Relaxed structures from a DFT study of an adatom of Cr on free-standing monolayer 1T-SnS2

They can include metastable forms and reference structures, such as a clean host or a free molecule. Learned potentials proposed many of the starting structures, and made any amorphous part.

A slab (CrS72Sn36, charge +2, net moment 2 μB), relaxed in r2SCAN+rVV10:
109
Lattice="21.931 0 0 -10.9655 18.9928 0 0 0 19" pbc="T T F"
S 1.963 1.132 7.779
S 19.97 1.133 7.776
S 10.968 16.728 7.779
S 5.52 1.062 7.925
S 16.413 1.062 7.92
S 3.681 4.247 7.922
S 7.331 4.232 7.942
S 14.601 4.233 7.941
S 18.252 4.248 7.92
S 10.967 10.528 7.942
S 9.128 13.681 7.921
S 12.806 13.683 7.925
S 9.148 1.054 7.968
S 12.783 1.054 7.966
S 0.001 4.19 7.97
S 10.966 4.222 7.958
S -1.82 7.383 7.985
S 1.822 7.383 7.984
S 5.488 7.395 7.965
S 9.141 7.385 7.958
S 12.792 7.385 7.958
S 16.445 7.396 7.966
S 7.305 10.543 7.964
S 14.627 10.545 7.968
S -3.653 10.554 7.995
S 0 10.553 8.003
S 3.653 10.553 7.992
S -5.482 13.726 7.991
S -1.828 13.718 8.006
S 1.827 13.717 8.003
S 5.483 13.725 7.984
S -7.336 16.898 7.977
S -3.662 16.878 7.991
S -0.001 16.879 7.995
S 3.661 16.878 7.985
S 7.339 16.898 7.97
Sn 0 0 8.678
Sn 3.739 0.024 9.371
Sn 7.344 0.002 9.436
Sn 10.966 0.001 9.449
Sn 14.589 0.002 9.43
Sn 18.195 0.024 9.365
Sn 1.89 3.224 9.367
Sn 5.526 3.191 9.389
Sn 9.151 3.171 9.429
Sn 12.781 3.171 9.428
Sn 16.407 3.19 9.386
Sn 20.043 3.224 9.365
Sn 7.322 6.339 9.427
Sn 10.966 6.331 9.43
Sn 14.61 6.339 9.428
Sn -3.673 6.358 9.43
Sn 3.673 6.359 9.43
Sn -5.483 9.496 9.449
Sn 5.484 9.496 9.446
Sn 9.137 9.483 9.427
Sn 12.795 9.482 9.429
Sn -7.295 12.632 9.435
Sn 7.296 12.632 9.429
Sn 10.966 12.613 9.388
Sn 9.118 15.744 9.365
Sn 12.813 15.745 9.37
Sn 0.001 6.36 9.457
Sn -1.827 9.506 9.466
Sn 1.828 9.506 9.464
Sn -3.646 12.658 9.469
Sn 0.001 12.662 9.478
Sn 3.647 12.657 9.464
Sn -5.457 15.813 9.466
Sn -1.819 15.822 9.469
Sn 1.82 15.822 9.466
Sn 5.458 15.813 9.458
S 3.63 2.097 10.833
S 18.3 2.097 10.829
S 10.964 14.8 10.832
S 7.296 2.114 10.887
S 10.967 2.114 10.906
S 14.637 2.113 10.884
S -1.829 5.249 10.892
S 1.831 5.249 10.893
S 5.478 5.262 10.885
S 9.136 5.275 10.897
S 12.797 5.274 10.896
S 16.454 5.261 10.884
S -3.655 8.433 10.921
S 0.001 8.435 10.935
S 3.657 8.434 10.92
S 7.313 8.44 10.904
S 10.966 8.445 10.896
S 14.619 8.439 10.906
S -5.489 11.609 10.924
S -1.829 11.604 10.942
S 1.831 11.605 10.94
S 5.49 11.61 10.919
S 9.148 11.618 10.884
S 12.783 11.618 10.887
S -7.336 14.784 10.899
S -3.659 14.775 10.941
S 0.002 14.775 10.942
S 3.662 14.775 10.935
S 7.336 14.784 10.892
S -1.832 17.942 10.925
S 1.835 17.942 10.921
S -5.504 17.954 10.899
S 5.506 17.953 10.892
S -0.002 2.189 11.01
S -9.075 17.901 11.014
S 9.073 17.901 11.01
Cr -0.002 0.002 11.224

A slab (CrS72Sn36, charge +2, net moment 4 μB), relaxed in r2SCAN+rVV10:
109
Lattice="21.931 0 0 -10.9655 18.9928 0 0 0 19" pbc="T T F"
S 3.741 4.275 7.309
S 9.134 13.62 7.315
S 1.782 1.073 7.443
S 5.477 1.053 7.417
S 9.14 1.052 7.442
S 7.335 4.223 7.401
S 10.964 4.219 7.429
S 14.588 4.239 7.43
S 1.816 7.384 7.438
S 5.492 7.404 7.402
S 9.144 7.383 7.404
S 12.794 7.387 7.428
S 7.3 10.536 7.402
S 10.976 10.53 7.4
S 3.648 10.555 7.444
S 14.624 10.551 7.44
S 5.478 13.727 7.439
S 12.792 13.722 7.417
S -7.328 16.893 7.434
S 10.928 16.912 7.444
S 12.797 1.056 7.463
S 16.46 1.08 7.502
S 20.088 1.063 7.534
S -0.016 4.18 7.471
S 18.259 4.197 7.501
S -1.834 7.367 7.475
S 16.449 7.382 7.463
S -3.653 10.547 7.467
S -0.007 10.549 7.468
S -5.483 13.721 7.45
S -1.828 13.717 7.47
S 1.825 13.724 7.468
S -3.659 16.881 7.451
S 0.005 16.882 7.467
S 3.669 16.898 7.476
S 7.338 16.913 7.472
Sn 1.988 3.261 8.703
Sn 9.135 15.645 8.714
Sn 14.589 0.003 8.948
Sn -1.848 3.204 8.944
Sn 5.531 3.172 8.855
Sn 9.141 3.168 8.897
Sn 12.757 3.173 8.916
Sn 16.343 3.226 8.901
Sn 7.322 6.337 8.87
Sn 10.959 6.335 8.891
Sn 0.005 6.357 8.929
Sn 3.683 6.372 8.864
Sn 14.596 6.358 8.916
Sn 18.258 6.357 8.948
Sn -5.486 9.507 8.924
Sn -1.83 9.506 8.94
Sn 1.825 9.509 8.919
Sn 5.484 9.496 8.891
Sn 9.138 9.484 8.87
Sn 12.793 9.492 8.895
Sn 7.29 12.618 8.866
Sn 10.983 12.617 8.856
Sn -7.303 12.656 8.902
Sn -3.654 12.664 8.933
Sn -0.006 12.665 8.941
Sn 3.643 12.658 8.919
Sn -9.124 15.808 8.893
Sn -5.477 15.824 8.914
Sn -1.829 15.825 8.934
Sn 1.817 15.825 8.94
Sn 5.463 15.809 8.928
Sn -10.946 18.98 8.917
Sn -7.288 18.99 8.894
Sn -3.647 18.989 8.904
Sn -0.011 18.991 8.925
Sn 7.268 18.989 8.945
S 3.612 2.149 10.299
S 1.845 5.217 10.315
S 5.474 5.271 10.322
S 7.311 8.44 10.345
S 9.138 11.615 10.323
S 7.367 14.784 10.318
S 10.914 14.789 10.302
S 7.293 2.115 10.36
S 10.951 2.114 10.386
S 14.606 2.125 10.399
S -1.822 5.271 10.409
S 9.127 5.281 10.354
S 12.781 5.282 10.374
S 16.428 5.281 10.399
S -3.659 8.446 10.409
S 0.01 8.434 10.401
S 3.658 8.432 10.367
S 10.956 8.448 10.354
S 14.61 8.452 10.385
S -5.493 11.613 10.39
S -1.83 11.607 10.408
S 1.832 11.604 10.397
S 5.491 11.608 10.368
S 12.781 11.618 10.359
S -7.328 14.778 10.373
S -3.667 14.779 10.396
S -0.002 14.774 10.409
S 3.666 14.767 10.401
S -9.147 17.944 10.364
S -1.838 17.943 10.391
S 1.822 17.938 10.409
S 5.49 17.933 10.409
S -5.497 17.95 10.374
S -0.109 2.05 10.535
S 18.263 2.117 10.497
S 9.137 18.051 10.532
Cr 20.092 1.058 11.691

A slab (CrS72Sn36, charge +2, net moment 4 μB), relaxed in r2SCAN+rVV10:
109
Lattice="21.931 0 0 -10.9655 18.9928 0 0 0 19" pbc="T T F"
S 1.892 1.091 7.417
S 20.034 1.088 7.435
S 10.96 16.805 7.447
S 5.52 1.075 7.483
S 9.145 1.055 7.53
S 12.786 1.054 7.533
S 16.41 1.075 7.492
S -0.001 4.186 7.536
S 3.689 4.243 7.482
S 7.33 4.233 7.507
S 10.963 4.222 7.519
S 14.597 4.234 7.504
S 18.243 4.242 7.485
S -1.823 7.382 7.532
S 1.825 7.381 7.538
S 5.486 7.394 7.526
S 9.138 7.384 7.519
S 12.789 7.384 7.515
S 16.443 7.394 7.518
S 7.306 10.547 7.532
S 10.964 10.526 7.507
S 14.624 10.545 7.52
S -3.652 10.557 7.537
S 0.004 10.556 7.548
S 3.658 10.559 7.549
S -5.487 13.728 7.54
S 9.136 13.677 7.499
S 12.795 13.679 7.493
S -3.666 16.885 7.547
S -1.826 13.723 7.552
S 1.836 13.724 7.56
S 5.495 13.737 7.561
S -7.349 16.902 7.552
S 0.005 16.884 7.553
S 3.677 16.885 7.562
S 7.366 16.913 7.593
Sn 0.009 0.01 8.606
Sn 3.74 0.04 8.918
Sn 18.188 0.063 8.944
Sn 1.896 3.223 8.918
Sn 20.031 3.226 8.937
Sn 7.34 0.002 8.996
Sn 10.965 0.002 9.01
Sn 14.589 0.006 9.005
Sn 5.527 3.193 8.959
Sn 9.149 3.172 8.991
Sn 12.777 3.173 8.991
Sn 16.399 3.2 8.961
Sn 7.32 6.339 8.99
Sn 10.964 6.331 8.99
Sn 14.608 6.342 8.984
Sn -3.672 6.362 8.984
Sn -0.002 6.357 9.006
Sn 3.67 6.358 8.99
Sn -5.481 9.498 8.995
Sn -1.826 9.508 9.007
Sn 1.828 9.508 9.013
Sn 5.482 9.496 9.007
Sn 9.135 9.479 8.991
Sn 12.796 9.48 8.986
Sn -7.294 12.632 8.991
Sn 7.299 12.632 9.006
Sn 10.969 12.6 8.967
Sn -3.647 12.66 9.011
Sn 0.002 12.665 9.023
Sn 3.651 12.662 9.025
Sn 9.148 15.722 8.958
Sn 12.802 15.731 8.951
Sn -5.464 15.815 9.018
Sn -1.82 15.824 9.019
Sn 1.825 15.826 9.027
Sn 5.471 15.821 9.046
S -0.034 2.038 10.382
S 3.627 2.096 10.404
S 18.279 2.118 10.42
S 1.825 5.244 10.447
S -1.833 5.262 10.448
S 5.474 5.265 10.449
S 16.45 5.275 10.446
S 10.971 14.762 10.432
S -9.224 17.938 10.4
S 9.208 17.968 10.447
S 7.295 2.113 10.451
S 10.963 2.114 10.468
S 14.627 2.119 10.453
S 9.134 5.275 10.459
S 12.794 5.277 10.457
S -3.654 8.441 10.467
S 0 8.438 10.48
S 3.652 8.436 10.476
S 7.309 8.437 10.467
S 10.966 8.441 10.457
S 14.622 8.441 10.459
S -5.483 11.607 10.471
S -1.828 11.607 10.484
S 1.829 11.607 10.491
S 5.486 11.607 10.485
S 9.146 11.605 10.456
S 12.792 11.606 10.45
S -7.327 14.773 10.459
S -3.659 14.775 10.487
S 0 14.775 10.493
S 3.661 14.777 10.504
S 7.344 14.78 10.477
S -1.835 17.94 10.482
S 1.831 17.943 10.487
S -5.517 17.958 10.453
S 5.513 17.966 10.472
Cr 10.937 18.959 11.583

A slab (CrS72Sn36, net moment 4 μB), relaxed in r2SCAN+rVV10:
109
Lattice="21.931 0 0 -10.9655 18.9928 0 0 0 19" pbc="T T F"
S 1.99 1.148 7.79
S 19.947 1.147 7.785
S 10.968 16.7 7.787
S 9.139 1.059 7.945
S 12.792 1.059 7.941
S 10.965 4.222 7.946
S 14.62 4.222 7.945
S -1.824 7.391 7.94
S 1.827 7.39 7.94
S 5.487 7.385 7.943
S 9.139 7.386 7.945
S 12.793 7.387 7.945
S 16.446 7.387 7.942
S 7.314 10.549 7.941
S -3.656 10.552 7.93
S 0 10.553 7.926
S 3.657 10.551 7.927
S 10.967 10.552 7.947
S 14.62 10.55 7.944
S -5.477 13.718 7.943
S -1.827 13.717 7.927
S 1.826 13.717 7.923
S 5.479 13.717 7.935
S -3.653 16.879 7.944
S -0.001 16.885 7.929
S 3.653 16.879 7.935
S 5.491 1.052 7.966
S 16.442 1.053 7.957
S 0.002 4.233 7.968
S 3.657 4.229 7.964
S 7.311 4.221 7.95
S 18.276 4.23 7.959
S 9.133 13.713 7.958
S 12.802 13.713 7.962
S -7.298 16.878 7.971
S 7.302 16.878 7.963
Sn 0.002 0.001 8.664
Sn 10.967 -0.001 9.403
Sn -1.832 3.197 9.438
Sn 1.834 3.197 9.443
Sn 5.49 3.17 9.424
Sn 9.14 3.167 9.415
Sn 12.792 3.167 9.412
Sn 16.442 3.17 9.417
Sn -3.658 6.348 9.414
Sn 3.66 6.348 9.417
Sn 7.313 6.332 9.415
Sn 10.966 6.332 9.411
Sn 14.62 6.333 9.412
Sn 0.001 6.353 9.423
Sn -5.48 9.498 9.404
Sn -1.827 9.502 9.396
Sn 1.829 9.502 9.394
Sn 5.482 9.498 9.402
Sn 9.139 9.495 9.412
Sn 12.794 9.495 9.413
Sn -7.297 12.651 9.417
Sn -3.649 12.659 9.397
Sn 0.001 12.662 9.388
Sn 3.651 12.66 9.391
Sn 7.299 12.651 9.411
Sn 10.966 12.654 9.419
Sn -9.113 15.807 9.442
Sn -5.463 15.817 9.427
Sn -1.821 15.825 9.397
Sn 1.824 15.825 9.392
Sn 5.465 15.818 9.417
Sn 9.114 15.807 9.437
Sn -7.278 18.982 9.445
Sn -3.638 18.988 9.419
Sn 3.64 18.988 9.411
Sn 7.282 18.982 9.436
S 3.648 2.107 10.888
S 7.317 2.114 10.885
S 10.967 2.109 10.876
S 14.616 2.113 10.879
S 18.283 2.106 10.881
S -1.844 5.323 10.888
S 1.845 5.324 10.89
S 5.489 5.281 10.885
S 9.142 5.278 10.879
S 12.792 5.278 10.877
S 16.444 5.279 10.88
S 7.31 8.444 10.875
S 10.966 8.44 10.877
S 14.623 8.442 10.875
S -3.657 8.456 10.871
S 0.001 8.463 10.872
S 3.659 8.458 10.871
S -5.471 11.597 10.873
S -1.822 11.609 10.861
S 1.826 11.61 10.858
S 5.472 11.598 10.869
S 9.137 11.602 10.88
S 12.794 11.601 10.882
S -7.277 14.734 10.892
S 7.278 14.735 10.884
S -3.636 14.762 10.875
S 0.002 14.769 10.859
S 3.639 14.763 10.868
S 10.965 14.781 10.883
S -5.431 17.929 10.894
S -1.811 17.934 10.874
S 1.816 17.933 10.869
S 5.434 17.929 10.884
S -0.001 2.314 10.999
S -8.962 17.836 11.001
S 8.962 17.836 10.995
Cr -0.001 0.001 11.215

A slab (CrS72Sn36, charge +1, net moment 3 μB), relaxed in r2SCAN+rVV10:
109
Lattice="21.931 0 0 -10.9655 18.9928 0 0 0 19" pbc="T T F"
S 1.994 1.151 7.8
S 19.956 1.15 7.803
S 10.974 16.707 7.804
S 18.252 4.239 7.938
S 16.437 7.39 7.938
S 14.618 10.54 7.939
S -3.648 10.556 7.946
S 12.798 13.687 7.939
S 12.792 1.05 7.991
S 16.439 1.048 7.984
S 5.491 1.052 7.991
S 9.138 1.053 7.993
S 0.002 4.213 7.984
S 3.658 4.229 7.989
S 7.308 4.219 7.983
S 10.954 4.214 7.976
S 14.601 4.219 7.954
S -1.818 7.394 7.951
S 1.83 7.388 7.985
S 5.481 7.388 7.991
S 9.126 7.38 7.976
S 12.78 7.379 7.954
S 10.954 10.535 7.954
S 0.013 10.561 7.975
S 3.663 10.56 7.995
S 7.305 10.553 7.99
S -5.472 13.723 7.954
S -1.814 13.725 7.976
S 1.842 13.726 7.999
S 5.492 13.733 8.014
S 9.128 13.711 7.984
S -7.317 16.888 7.987
S -3.653 16.884 7.988
S 0.01 16.886 7.997
S 3.673 16.882 8.014
S 7.337 16.898 8.034
Sn 0.009 0.005 8.653
Sn 1.835 3.203 9.447
Sn 5.496 3.174 9.447
Sn 12.781 3.168 9.444
Sn 16.418 3.184 9.417
Sn 20.056 3.233 9.411
Sn 10.959 6.327 9.436
Sn 14.609 6.335 9.417
Sn -3.672 6.364 9.406
Sn -0.006 6.364 9.446
Sn -5.482 9.497 9.406
Sn -1.827 9.508 9.422
Sn 9.134 9.485 9.443
Sn 12.791 9.484 9.418
Sn -7.29 12.63 9.408
Sn 10.966 12.625 9.417
Sn -3.644 12.657 9.423
Sn -5.458 15.805 9.45
Sn 12.827 15.752 9.412
Sn -7.274 18.98 9.449
Sn 10.966 0 9.463
Sn 14.607 0.003 9.469
Sn 18.246 0.019 9.463
Sn 9.137 3.166 9.455
Sn 3.66 6.348 9.458
Sn 7.31 6.33 9.454
Sn 1.83 9.508 9.451
Sn 5.483 9.497 9.461
Sn 7.306 12.648 9.468
Sn 0.006 12.665 9.451
Sn 3.657 12.664 9.471
Sn -1.817 15.823 9.454
Sn 1.83 15.828 9.472
Sn 5.476 15.824 9.499
Sn 9.139 15.79 9.462
Sn -3.638 18.988 9.461
S 3.609 2.085 10.901
S 7.296 2.108 10.923
S 10.963 2.113 10.922
S 14.624 2.125 10.911
S 18.285 2.133 10.88
S -1.862 5.317 10.884
S 1.819 5.285 10.917
S 5.474 5.265 10.922
S 9.136 5.275 10.915
S 12.793 5.28 10.898
S 16.445 5.284 10.879
S 3.65 8.445 10.926
S 7.31 8.438 10.921
S 10.969 8.439 10.898
S 14.623 8.442 10.88
S -3.663 8.453 10.88
S -0.008 8.454 10.91
S -5.476 11.594 10.881
S -1.83 11.605 10.9
S 1.826 11.608 10.926
S 5.485 11.605 10.936
S 9.152 11.602 10.911
S 12.798 11.599 10.88
S -7.293 14.722 10.887
S -3.648 14.758 10.913
S 0.001 14.77 10.927
S 7.326 14.769 10.944
S 10.989 14.768 10.881
S -5.48 17.926 10.921
S -1.827 17.932 10.929
S 1.828 17.941 10.937
S 5.489 17.953 10.945
S -0.09 2.325 11.039
S 3.655 14.772 10.95
S -9.003 17.754 11.038
S 9.106 17.917 11.003
Cr 0.101 0.061 11.2

A slab (CrS72Sn36, charge +1, net moment 5 μB), relaxed in r2SCAN+rVV10:
109
Lattice="21.931 0 0 -10.9655 18.9928 0 0 0 19" pbc="T T F"
S 1.863 1.074 7.401
S 5.492 1.058 7.427
S 9.131 1.058 7.427
S 12.76 1.074 7.401
S 16.418 1.058 7.392
S 20.138 1.057 7.393
S 0.008 4.222 7.424
S 3.663 4.225 7.428
S 7.311 4.22 7.43
S 10.959 4.225 7.428
S 14.615 4.223 7.424
S 18.277 4.216 7.418
S -1.825 7.384 7.428
S 1.831 7.383 7.43
S 5.483 7.376 7.427
S 9.14 7.376 7.428
S 12.792 7.384 7.431
S 16.448 7.384 7.428
S 0.002 10.55 7.427
S 3.657 10.542 7.423
S 7.312 10.511 7.402
S 10.966 10.542 7.423
S 14.62 10.55 7.428
S -3.654 10.55 7.428
S -5.483 13.717 7.427
S -1.827 13.718 7.427
S 1.832 13.718 7.417
S 5.497 13.685 7.391
S 9.126 13.686 7.392
S 12.791 13.718 7.418
S -7.303 16.886 7.423
S -3.654 16.884 7.43
S -0.006 16.886 7.422
S 3.637 16.908 7.391
S 7.312 16.881 7.351
S 10.986 16.908 7.393
Sn 0.07 0.039 8.842
Sn 14.553 0.038 8.842
Sn 18.277 0.03 8.775
Sn 7.311 12.582 8.843
Sn 5.457 15.81 8.773
Sn 9.166 15.81 8.775
Sn 3.679 0.002 8.891
Sn 7.311 0 8.898
Sn 10.944 0.002 8.89
Sn -1.82 3.181 8.881
Sn 1.843 3.183 8.891
Sn 5.489 3.167 8.899
Sn 9.134 3.167 8.898
Sn 12.78 3.182 8.891
Sn 16.443 3.181 8.881
Sn -3.654 6.336 8.891
Sn 0.002 6.336 8.895
Sn 3.657 6.33 8.898
Sn 7.312 6.324 8.898
Sn 10.966 6.329 8.899
Sn 14.621 6.336 8.895
Sn -5.48 9.496 8.896
Sn -1.829 9.496 8.895
Sn 1.823 9.491 8.894
Sn 5.475 9.474 8.891
Sn 9.148 9.474 8.892
Sn 12.8 9.491 8.895
Sn 3.645 12.647 8.88
Sn 10.978 12.647 8.881
Sn -7.304 12.657 8.891
Sn -3.654 12.658 8.895
Sn -0.005 12.657 8.889
Sn -9.119 15.824 8.881
Sn -5.476 15.824 8.894
Sn -1.833 15.824 8.894
Sn 1.811 15.823 8.88
S -0.001 2.104 10.345
S 14.624 2.104 10.345
S 18.277 2.08 10.318
S 5.486 11.609 10.344
S 9.136 11.609 10.345
S 3.681 14.785 10.316
S 7.311 14.838 10.33
S 10.942 14.785 10.318
S -9.142 17.937 10.345
S 1.834 17.937 10.344
S 5.541 17.902 10.33
S 9.08 17.903 10.331
S 3.653 2.107 10.359
S 7.312 2.108 10.366
S 10.97 2.107 10.359
S -1.829 5.27 10.358
S 1.826 5.276 10.365
S 5.483 5.275 10.366
S 9.14 5.275 10.366
S 12.797 5.276 10.365
S 16.452 5.27 10.358
S -3.654 8.439 10.362
S -0.001 8.441 10.363
S 3.653 8.442 10.365
S 7.311 8.444 10.359
S 10.969 8.442 10.365
S 14.624 8.441 10.364
S -5.483 11.607 10.362
S -1.825 11.607 10.361
S 1.831 11.61 10.356
S 12.792 11.61 10.358
S -7.315 14.772 10.357
S -3.654 14.769 10.363
S 0.006 14.771 10.356
S -5.482 17.934 10.364
S -1.826 17.934 10.364
Cr 7.31 16.881 11.649

A slab (CrS72Sn36, charge +1, net moment 5 μB), relaxed in r2SCAN+rVV10:
109
Lattice="21.931 0 0 -10.9655 18.9928 0 0 0 19" pbc="T T F"
S 1.907 1.102 7.615
S 20.028 1.102 7.617
S 10.967 16.793 7.613
S 5.498 1.063 7.681
S 9.143 1.06 7.683
S 12.791 1.061 7.683
S 16.436 1.064 7.681
S 0.001 4.217 7.715
S 3.668 4.23 7.683
S 7.319 4.226 7.685
S 10.967 4.224 7.689
S 14.615 4.226 7.686
S 18.265 4.231 7.685
S -1.826 7.387 7.692
S 1.826 7.386 7.689
S 5.489 7.387 7.685
S 9.141 7.385 7.689
S 12.793 7.385 7.69
S 16.445 7.388 7.689
S 7.313 10.546 7.683
S 10.967 10.543 7.684
S 14.621 10.547 7.687
S -3.655 10.551 7.685
S 0 10.551 7.684
S 3.656 10.55 7.68
S -5.481 13.718 7.688
S -1.828 13.716 7.682
S 1.827 13.716 7.678
S 5.483 13.718 7.682
S 9.139 13.701 7.679
S 12.796 13.702 7.682
S -7.313 16.885 7.711
S -3.656 16.882 7.686
S 0 16.884 7.677
S 3.656 16.883 7.681
S 7.315 16.885 7.707
Sn 0.003 -0.001 8.687
Sn 10.967 -0.001 9.149
Sn 10.966 12.634 9.15
Sn 0.001 12.662 9.148
Sn 3.648 12.658 9.145
Sn -1.819 15.823 9.147
Sn 1.821 15.824 9.143
Sn 3.725 0.004 9.155
Sn 18.209 0.004 9.154
Sn 1.866 3.223 9.158
Sn 5.508 3.18 9.151
Sn 9.146 3.17 9.156
Sn 12.787 3.17 9.157
Sn 16.425 3.18 9.153
Sn 20.067 3.223 9.159
Sn 7.318 6.336 9.157
Sn 10.967 6.331 9.16
Sn 14.615 6.336 9.159
Sn -3.664 6.356 9.159
Sn 0.001 6.36 9.168
Sn 3.666 6.357 9.155
Sn -5.48 9.498 9.156
Sn -1.827 9.506 9.154
Sn 1.828 9.506 9.15
Sn 5.482 9.498 9.15
Sn 9.138 9.489 9.156
Sn 12.795 9.489 9.157
Sn -7.293 12.641 9.156
Sn 7.295 12.641 9.151
Sn -3.647 12.658 9.152
Sn -5.457 15.813 9.164
Sn 5.458 15.814 9.158
Sn 9.107 15.766 9.152
Sn 12.824 15.766 9.155
Sn -3.627 18.99 9.152
Sn 3.63 18.99 9.151
S 3.645 2.104 10.611
S 7.311 2.108 10.619
S 10.967 2.106 10.621
S 14.622 2.107 10.619
S 18.288 2.103 10.612
S 0.001 2.226 10.643
S -1.839 5.305 10.632
S 1.842 5.305 10.63
S 5.482 5.277 10.62
S 9.138 5.276 10.625
S 12.795 5.275 10.626
S 16.451 5.276 10.623
S 7.308 8.444 10.622
S 10.966 8.443 10.625
S 14.624 8.443 10.625
S -3.655 8.452 10.626
S 0.002 8.455 10.628
S 3.657 8.453 10.621
S -5.474 11.603 10.624
S -1.824 11.61 10.621
S 1.827 11.61 10.617
S 5.475 11.603 10.618
S 9.137 11.61 10.618
S 12.794 11.609 10.62
S -7.291 14.749 10.628
S 7.291 14.748 10.623
S -3.643 14.767 10.624
S 0.002 14.771 10.615
S 3.645 14.767 10.619
S 10.965 14.786 10.609
S -9.041 17.882 10.636
S -5.45 17.934 10.627
S -1.817 17.934 10.619
S 1.82 17.933 10.617
S 5.452 17.933 10.623
S 9.04 17.88 10.637
Cr -0.003 0.002 11.387

A slab (CrS72Sn36, charge +2, net moment 2 μB), relaxed in HSE06:
109
Lattice="21.9573 0 0 -10.9787 19.0156 0 0 0 19" pbc="T T F"
S 1.954 1.128 7.759
S 20.002 1.129 7.762
S 10.978 16.76 7.759
S 5.521 1.065 7.882
S 9.157 1.055 7.917
S 12.802 1.055 7.919
S 16.437 1.065 7.886
S 0 4.188 7.945
S 3.683 4.249 7.884
S 7.339 4.237 7.894
S 10.979 4.227 7.908
S 14.62 4.236 7.895
S 18.275 4.249 7.885
S -1.821 7.387 7.943
S 1.822 7.388 7.943
S 5.492 7.403 7.919
S 9.15 7.394 7.908
S 12.808 7.394 7.908
S 16.466 7.402 7.918
S 10.978 10.542 7.894
S -3.657 10.565 7.942
S 3.658 10.566 7.945
S 7.314 10.559 7.92
S 14.644 10.558 7.917
S -5.492 13.745 7.94
S 5.492 13.745 7.945
S 9.14 13.702 7.885
S 12.817 13.701 7.881
S -7.354 16.923 7.943
S -3.67 16.9 7.94
S 0.001 16.9 7.943
S 3.671 16.9 7.945
S 7.353 16.922 7.948
S 0.001 10.563 7.953
S -1.83 13.734 7.951
S 1.832 13.734 7.954
Sn 0 0 8.66
Sn 3.745 0.027 9.322
Sn 18.213 0.026 9.326
Sn 1.895 3.231 9.323
Sn 5.535 3.196 9.33
Sn 16.423 3.195 9.333
Sn 20.063 3.231 9.325
Sn 10.979 12.625 9.331
Sn 9.129 15.76 9.325
Sn 12.829 15.758 9.32
Sn 7.353 0.002 9.37
Sn 10.979 0 9.383
Sn 14.605 0.002 9.375
Sn 9.163 3.175 9.363
Sn 12.796 3.175 9.365
Sn 7.331 6.347 9.364
Sn 10.979 6.339 9.364
Sn 14.627 6.347 9.364
Sn -3.677 6.367 9.373
Sn 0 6.369 9.406
Sn 3.678 6.367 9.373
Sn -5.489 9.508 9.382
Sn -1.829 9.518 9.4
Sn 1.83 9.518 9.401
Sn 5.49 9.508 9.384
Sn 9.148 9.493 9.364
Sn 12.81 9.493 9.363
Sn -7.303 12.647 9.37
Sn 7.304 12.647 9.374
Sn -3.651 12.673 9.398
Sn 0 12.677 9.408
Sn 3.652 12.673 9.402
Sn -5.463 15.832 9.402
Sn -1.821 15.842 9.398
Sn 1.822 15.842 9.401
Sn 5.464 15.831 9.409
S 3.64 2.101 10.767
S 7.308 2.116 10.807
S 10.978 2.115 10.825
S 14.65 2.117 10.81
S 18.318 2.102 10.77
S -1.834 5.261 10.826
S 1.835 5.261 10.826
S 5.487 5.27 10.809
S 9.148 5.281 10.816
S 12.811 5.281 10.816
S 16.471 5.271 10.81
S -3.661 8.448 10.842
S 3.661 8.447 10.843
S 7.322 8.45 10.826
S 10.98 8.454 10.816
S 14.636 8.451 10.824
S -5.494 11.622 10.84
S 5.494 11.622 10.844
S 9.159 11.628 10.81
S 12.8 11.629 10.807
S -7.34 14.797 10.823
S 7.341 14.796 10.828
S 10.981 14.813 10.767
S -5.506 17.974 10.823
S -1.834 17.963 10.84
S 1.833 17.963 10.843
S 5.506 17.975 10.828
S 0 2.191 10.942
S 0 8.45 10.859
S -1.832 11.62 10.857
S 1.831 11.62 10.859
S -3.661 14.791 10.856
S -0.001 14.792 10.857
S 3.66 14.791 10.861
S -9.082 17.921 10.944
S 9.081 17.919 10.944
Cr 0.001 0 11.241
